DFT results

Q: What does r²SCAN on HSE06 geometries give for an aluminum atom occupying a zirconium lattice site neighboring a chlorine atom occupying an oxygen lattice site in monoclinic zirconium(IV) oxide (P2₁/c, monoclinic) (charge -1, spin 1/2, on the O site with 3 Zr at a mean 2.09 Å, about C1 symmetry, nucleus: Zr with 7 O at 2.07 to 2.27 Å, 3.19 Å from the atom with the most spin) (remark: hardly checked against measurements for such a metal; much of the isotropic part may be the PAW potential's error; the isotropic part is numerically unsure by about 3 MHz; the orbital term is left out, and may be large; the isotropic part lacks core polarization; in a test radical the isotropic part was over 25% off the all-electron value)?
A: The isotropic hyperfine parameter a for zirconium-91 is 28.3 MHz.